gas-phase reaction GaMe2(NEt2) → GaMe2 + NEt2; PBE0-D3(BJ); initial-state Ga-N bond length for the ligand that is lost 1.825 Å; total Mayer-Wiberg bond order to the leaving ligand 1.01; relaxed force constant of the cleaved bond, before cleavage 347 N/m; Bader charge of the leaving ligand in the reactant -0.55 e; unrelaxed electronic dissociation energy 348 kJ/mol
gas-phase reaction GaH2(hmds) → GaH2 + hmds, hmds: bis(trimethylsilyl)amido; PBE0-D3(BJ); initial-state Ga-N bond length for the ligand that is lost 1.839 Å; total Mayer-Wiberg bond order to the leaving ligand 1.00; relaxed force constant of the cleaved bond, before cleavage 320 N/m; Bader charge of the leaving ligand in the reactant -0.55 e; unrelaxed electronic dissociation energy 414 kJ/mol
gas-phase reaction GaH3(NH3) → GaH3 + NH3; PBE0-D3(BJ); initial-state Ga-N bond length for the ligand that is lost 2.151 Å; total Mayer-Wiberg bond order to the leaving ligand 0.44; relaxed force constant of the cleaved bond, before cleavage 84 N/m; Bader charge of the leaving ligand in the reactant 0.12 e; unrelaxed electronic dissociation energy 110 kJ/mol
gas-phase reaction GaH(NMe2)2 → GaH(NMe2) + NMe2; PBE0-D3(BJ); initial-state Ga-N bond length for the ligand that is lost 1.815 Å; total Mayer-Wiberg bond order to the leaving ligand 0.98; relaxed force constant of the cleaved bond, before cleavage 363 N/m; Bader charge of the leaving ligand in the reactant -0.55 e; unrelaxed electronic dissociation energy 317 kJ/mol